First-principles data

bare Cu(111), Cl atom (bonded to 3 Cu of the surface; one of 2 alike) of the adsorbed product of the step WCl4* → WCl3* + Cl* (earlier: WCl5 dissociates at its bond to Cl), coverage 1.14 per nm²
functional: PBEsol ΔSCF on r2SCAN+rVV10 geometries
remark: not checked against measurements; the product may have lower forms
BE(Cl 2p3/2) + Φ(adsorbate-free surface) − BE(Cl 2p3/2, Cl bonded to H in HCl gas): -4.10 eV

bare rutile TiO2(110), Cl atom (in Cl3Ti; bonded to Ti) of the adsorbed product of the step TiCl4 → TiCl3* + Cl*, coverage 0.87 per nm²
functional: r2SCAN ΔSCF on r2SCAN+rVV10 geometries
remark: not checked against measurements; the product may have lower forms
Cl 2p3/2 XPS chemical shift referenced to the Cl atom bonded to Ti in the free TiCl4 molecule: -1.89 eV
Cl 2p3/2 binding-energy shift excluding final-state relaxation, relative to Cl bound to Ti in gaseous TiCl4: -0.46 eV
screening contribution to the Cl 2p3/2 binding energy shift with respect to Cl bound to Ti in gaseous TiCl4: -1.43 eV

bare NiSi(010), in the setting Pnma, whose b is the shortest axis, Cl atom (bonded to Si) of intact adsorbed SiMe2Cl2, coverage 0.89 per nm²
functional: r2SCAN ΔSCF on r2SCAN+rVV10 geometries
remark: not checked against measurements; the thin slab distorts; the surface is metastable, as it has a lower form; at best metastable, as a reacted form is lower
core-level Cl 2p3/2 binding-energy shift (relative to Cl bonded to Si in gaseous SiMe2Cl2, after adding the adsorbate-free surface's work function): -0.69 eV
initial-state part of the Cl 2p3/2 shift (relative to Cl bonded to Si in gaseous SiMe2Cl2, after adding the adsorbate-free surface's work function): 1.26 eV
final-state (screening) part of the Cl 2p3/2 shift (relative to Cl bonded to Si in gaseous SiMe2Cl2, after adding the adsorbate-free surface's work function): -1.95 eV

hydroxylated monoclinic HfO2(-111) surface (2.3 terminal OH/nm², 2.3 bridging OH/nm²), Cl atom (bonded to In, and to Hf of the surface; one of 2 alike) of intact adsorbed InCl3, surface coverage 0.76 nm⁻²
functional: r2SCAN ΔSCF on r2SCAN+rVV10 geometries
remark: not checked against measurements
Cl 2p3/2 XPS chemical shift referenced to the Cl atom bonded to In in the free InCl3 molecule: -2.17 eV
Cl 2p3/2 binding-energy shift excluding final-state relaxation, relative to Cl bound to In in gaseous InCl3: -0.93 eV
screening contribution to the Cl 2p3/2 binding energy shift with respect to Cl bound to In in gaseous InCl3: -1.24 eV

TiN(111), with a full layer of NH in the places of the next N, Cl atom (in Cl3Zr; bonded to Zr; accepting an H bond from N; one of 3 alike) of the adsorbed product of the step N-H* + ZrCl4 → N-ZrCl3* + HCl, coverage 1.08 per nm²
functional: RPBE ΔSCF on r2SCAN+rVV10 geometries
remark: not checked against measurements; an idealized termination; the product may have lower forms
BE(Cl 2p3/2) + Φ(adsorbate-free surface) − BE(Cl 2p3/2, Cl bonded to Zr in ZrCl4 gas): -5.07 eV

bare (111)-oriented iridium surface, Cl atom (in Cl3Ti; bonded to Ti) of the adsorbed product of the step TiCl4 → TiCl3* + Cl*, surface coverage 0.98 nm⁻²
functional: r2SCAN ΔSCF on r2SCAN+rVV10 geometries
remark: not checked against measurements; the product may have lower forms
BE(Cl 2p3/2) + Φ(adsorbate-free surface) − BE(Cl 2p3/2, Cl bonded to Ti in TiCl4 gas): -2.35 eV
Cl 2p3/2 BE shift, initial-state part (adsorbate-free surface WF added, reference: Cl bonded to Ti in gas-phase TiCl4): -0.33 eV
electronic relaxation part of the work-function-corrected chlorine 2p3/2 XPS shift vs. Cl attached to Ti in TiCl4 vapour (Φ of the adsorbate-free surface added): -2.02 eV

β-Si3N4(0001) with 6.0 Si-H and 6.0 NH per nm², Cl atom (bonded to Hf; one of 4 alike) of intact adsorbed HfCl4, surface coverage 0.67 nm⁻²
functional: PBEsol ΔSCF on r2SCAN+rVV10 geometries
remark: not checked against measurements
Cl 2p3/2 XPS chemical shift referenced to the Cl atom bonded to Hf in the free HfCl4 molecule: -1.77 eV

ZrO2(-111) (monoclinic, clean surface), Cl atom (in Cl3Ge; bonded to Ge) of reacted GeCl4 (split into Cl3Ge (on O and Zr) and Cl (on Zr)), surface coverage 0.75 nm⁻²
functional: HSE06 ΔSCF on r2SCAN+rVV10 geometries
remark: not checked against measurements; other products may be lower
Cl 2p3/2 XPS chemical shift referenced to the Cl atom bonded to Ge in the free GeCl4 molecule: -0.97 eV

dimerized Si(100) (2×1) fully covered by OH/H pairs, one per dimer, with the OH groups in line along one side of the row, Cl atom (bonded to Si of the surface) of reacted GeCl4 (split into Cl3Ge (on Si) and Cl (on Si)), surface coverage 0.85 nm⁻²
functional: HSE06 ΔSCF on r2SCAN+rVV10 geometries
remark: not checked against measurements; the surface is metastable, as it has a lower form; includes a rearrangement of the slab; other products may be lower
Cl 2p3/2 XPS chemical shift referenced to the Cl atom bonded to Ge in the free GeCl4 molecule: -2.83 eV

TaN(100) (cubic, clean, distorted), Cl atom (bonded to Si) of intact adsorbed SiCl4, surface coverage 0.65 nm⁻²
functional: RPBE ΔSCF on r2SCAN+rVV10 geometries
remark: not checked against measurements; the thin slab distorts; the surface is metastable, as it has a lower form; partly dissociated, with a bond stretched by over 18%; the slab is probably too thin, so it may be 0.4 eV off; at best metastable, as a reacted form is lower
BE(Cl 2p3/2) + Φ(adsorbate-free surface) − BE(Cl 2p3/2, Cl bonded to Si in SiCl4 gas): -3.70 eV

bare Rh(111), Cl atom (in Cl3MoO; bonded to Mo, and to 2 Rh of the surface) of the adsorbed product of the step MoOCl4 → MoOCl3* + Cl*, coverage 1.01 per nm²
functional: RPBE ΔSCF on r2SCAN+rVV10 geometries
remark: not checked against measurements; the product may have lower forms
BE(Cl 2p3/2) + Φ(adsorbate-free surface) − BE(Cl 2p3/2, Cl bonded to Mo in MoOCl4 gas): -2.09 eV

AlN(10-10), with one F on each top Al and one H on each top N, Cl atom (bonded to Al of the surface; accepting an H bond from N) of reacted BCl3 (split into BCl2F (with F from the slab, with no bond to the surface) and Cl (on Al)), surface coverage 1.08 nm⁻²
functional: HSE06 ΔSCF on r2SCAN+rVV10 geometries
remark: not checked against measurements; other products may be lower
Cl 2p3/2 XPS chemical shift referenced to the Cl atom bonded to B in the free BCl3 molecule: -1.77 eV

clean InAs(110), Cl atom (bonded to In of the surface) of the adsorbed product of the step HfCl4 → HfCl3* + Cl*, surface coverage 0.64 nm⁻²
functional: PBEsol ΔSCF on r2SCAN+rVV10 geometries
remark: not checked against measurements; the product may have lower forms
Cl 2p3/2 XPS chemical shift referenced to the Cl atom bonded to Hf in the free HfCl4 molecule: -3.70 eV

clean α-Al2O3(0001), Cl atom (bonded to Al of the surface) of reacted WCl6 (split into Cl5OW (with O from the slab, on Al) and Cl (on Al)), surface coverage 0.73 nm⁻²
functional: r2SCAN ΔSCF on r2SCAN+rVV10 geometries
remark: not checked against measurements; other products may be lower
Cl 2p3/2 XPS chemical shift referenced to the Cl atom bonded to W in the free WCl6 molecule: -1.80 eV
Cl 2p3/2 binding-energy shift excluding final-state relaxation, relative to Cl bound to W in gaseous WCl6: -1.90 eV
screening contribution to the Cl 2p3/2 binding energy shift with respect to Cl bound to W in gaseous WCl6: 0.10 eV

dimerized Ge(100) (2×1) fully covered by OH/H pairs, one per dimer, with the OH groups in line along one side of the row, Cl atom (bonded to Ge of the surface; accepting an H bond from O) of reacted HfCl4 (split into Cl3HHfO (with OH from the slab, on O) and Cl (on Ge)), surface coverage 0.78 nm⁻²
functional: r2SCAN ΔSCF on r2SCAN+rVV10 geometries
remark: not checked against measurements; other products may be lower
Cl 2p3/2 XPS chemical shift referenced to the Cl atom bonded to Hf in the free HfCl4 molecule: -2.70 eV
Cl 2p3/2 binding-energy shift excluding final-state relaxation, relative to Cl bound to Hf in gaseous HfCl4: -0.65 eV
screening contribution to the Cl 2p3/2 binding energy shift with respect to Cl bound to Hf in gaseous HfCl4: -2.05 eV

0.25 ML O(hcp)/Ru(0001)-(2×2), Cl atom (bonded to Ta, and to 2 Ru of the surface) of intact adsorbed TaCl5, surface coverage 0.99 nm⁻²
functional: RPBE ΔSCF on r2SCAN+rVV10 geometries
remark: not checked against measurements
ΔE_B(Cl 2p3/2) + Φ(adsorbate-free surface), relative to the average over 5 Cl bonded to Ta in gaseous TaCl5: -1.95 eV

gaseous niobium pentachloride (NbCl5), Cl atom (bonded to Nb; Cl-Nb 2.32 Å; one of 2 alike), isolated molecule
functional: all-electron r2SCAN ΔSCF on r2SCAN+rVV10 geometries
remark: its lab check passed, but lacked some of these elements
Cl 2p3/2 XPS chemical shift referenced to the Cl atom bonded to H in the free HCl molecule: -1.93 eV

bare (111)-oriented gold surface, Cl atom (bonded to 3 Au of the surface) of the adsorbed product of the step MoO2Cl2 → MoO2Cl* + Cl*, surface coverage 0.86 nm⁻²
functional: r2SCAN ΔSCF on r2SCAN+rVV10 geometries
remark: not checked against measurements; the real surface's full reconstruction is left out; the product may have lower forms
BE(Cl 2p3/2) + Φ(adsorbate-free surface) − BE(Cl 2p3/2, Cl bonded to Mo in MoO2Cl2 gas): -3.90 eV
Cl 2p3/2 BE shift, initial-state part (adsorbate-free surface WF added, reference: Cl bonded to Mo in gas-phase MoO2Cl2): -0.66 eV
electronic relaxation part of the work-function-corrected chlorine 2p3/2 XPS shift vs. Cl attached to Mo in MoO2Cl2 vapour (Φ of the adsorbate-free surface added): -3.24 eV